Compound & Space group & Functional & Result \\
\hline
tetragonal Y2RhIr & P4/mmm, tetragonal & DFT-r2SCAN & bulk modulus B 128 GPa \\
tetragonal WMo6Cr & P4/mmm, tetragonal & DFT-r2SCAN & absorptive part of the interband relative permittivity at 3 eV 24; absorptive part of the interband relative permittivity at 5 eV 20 \\
orthorhombic Fe5Ni6Ga & Immm, orthorhombic & DFT-r2SCAN & volume per atom 11.3 Å³/atom \\
TaCo4Au & F-43m & DFT-r2SCAN & calculated bandgap energy 0.00 eV \\
tetragonal CsKCa2As2 & P4mm, tetragonal & r2SCAN+rVV10 & volume per atom 34.7 Å³/atom \\
orthorhombic Sr2CuTiSe5 & Cmc21, orthorhombic & DFT-r2SCAN & ρλ figure of merit along the worst transport axis 187 ×10⁻¹⁶ Ω m² \\
rhombohedral Rb3Y3PaSe8 & R-3m, rhombohedral & r2SCAN+rVV10 & distance between the nearest protactinium and selenium atoms 2.88 angstrom; distance between the nearest yttrium and selenium atoms 2.88 angstrom; distance between the nearest rubidium and selenium atoms 3.42 angstrom \\
Rb2Pu2TiSe6 & C2/m & r2SCAN+rVV10 & saturation magnetization 0.34 T \\
orthorhombic La2CoNiSn4 & Amm2, orthorhombic & DFT-r2SCAN & distance between the nearest nickel and tin atoms 2.47 angstrom; distance between the nearest cobalt and tin atoms 2.50 angstrom; distance between the nearest lanthanum and tin atoms 3.40 angstrom \\
tetragonal Ca2Rh5SnSi2 & P4/mbm, tetragonal & DFT-r2SCAN & volume-specific absorption cross-section σ_abs/V of a small sphere in H₂O (400–700 nm) 20 μm²/μm³; volume-specific absorption cross-section σ_abs/V of a small sphere in H₂O (700–1350 nm) 4.7 μm²/μm³ \\
BaAu4Si2 & Cmmm & DFT-r2SCAN & bulk modulus B 77 GPa \\
orthorhombic Ca3WN3 & Cmcm, orthorhombic & DFT-r2SCAN & plasma frequency ωp 1.78 eV; root-mean-square Fermi velocity 2.39 ×10⁵ m/s; figure of merit ρ0λ 42.1 ×10⁻¹⁶ Ω m²; minimum unscreened plasma frequency 1.21 eV; maximum plasma frequency 2.48 eV; electrical resistivity times electron mean free path (ρ·λ) for transport along the best axis 25.2 ×10⁻¹⁶ Ω m² \\